Simulation summary

intermetallic V5Sn in Cmmm, (100) surface, 6.5 Å film by v2-sregTM => D(E) averaged from about 0.2 eV below to about 0.2 eV above E_F 1.285 states/eV per atom
CoCu3 in P-6m2, (11-20) surface, 3.7 Å film by r²SCAN (remark: doubtful) => D(E) averaged from about 0.2 eV below to about 0.2 eV above E_F 0.455 states/eV per atom
intermetallic BaIr2 in P4332, (001) surface, 6.7 Å film by DFT-LDA => D(E) averaged from about 0.2 eV below to about 0.2 eV above E_F 0.605 states/eV per atom
intermetallic Ti4In, (010)-cut slab, about 8 Å thick ({001} on the underlying tetragonal axes), with Tl for the outermost In by WC => D(E) averaged from about 0.2 eV below to about 0.2 eV above E_F 1.408 states/eV per atom, spin polarization P close to the Fermi level 6.95 %, highest spin moment of any atom 0.854 Bohr magnetons
TaNi2Al, (110) film, about 13 Å thick, with Pt for the outermost Ni by r²SCAN => D(E) averaged from about 0.2 eV below to about 0.2 eV above E_F 0.520 states/eV per atom
Ta3W3Mo2 in Immm, (100) surface, 8.0 Å film by vdW-DF3-opt2 => D(E) averaged from about 0.2 eV below to about 0.2 eV above E_F 1.027 states/eV per atom
La6CO5 in C2/m, (010) surface, 16.4 Å film by HSE => D(E) averaged from about 0.2 eV below to about 0.2 eV above E_F 0.392 states/eV per atom
Ru2Si in Pnma, (010) surface, 4.0 Å film by GGA-PBEsol => D(E) averaged from about 0.2 eV below to about 0.2 eV above E_F 0.874 states/eV per atom
ScHfRhZn in P4mm, (110) surface, 9.1 Å film by optPBE-vdW => D(E) averaged from about 0.2 eV below to about 0.2 eV above E_F 0.744 states/eV per atom
intermetallic TaW2Mo in Imm2, (010) surface, 6.7 Å film by GGA-PBEsol (remark: doubtful) => D(E) averaged from about 0.2 eV below to about 0.2 eV above E_F 0.962 states/eV per atom
Ti4GaC2S in P-6m2 by r²SCAN => D(E) averaged from about 0.2 eV below to about 0.2 eV above E_F 0.275 states/eV per atom
intermetallic Ti2NbZn in I4/mmm, (100) surface, 7.9 Å film by HSE => D(E) averaged from about 0.2 eV below to about 0.2 eV above E_F 0.895 states/eV per atom
La5RuTe4, (001) film, about 10 Å thick (on the ordered crystal's own axes), with Ir for the outermost Ru by TM => D(E) averaged from about 0.2 eV below to about 0.2 eV above E_F 0.849 states/eV per atom
intermetallic V3Mo in Immm, (100) surface, 9.0 Å film by GGA-PBEsol => D(E) averaged from about 0.2 eV below to about 0.2 eV above E_F 1.465 states/eV per atom
copper indium antimonide Cu2In2Sb in C2/m, (100) surface, 17.2 Å film by optB86b-vdW => D(E) averaged from about 0.2 eV below to about 0.2 eV above E_F 0.386 states/eV per atom
intermetallic V5Al2 in C2/m, (100) surface, 9.1 Å film by r²SCAN => D(E) averaged from about 0.2 eV below to about 0.2 eV above E_F 0.932 states/eV per atom